hexagonal Pb(SeH)I (P63mc); r²SCAN+rVV10; computed spin-orbit-corrected direct band-gap energy: 2.15 eV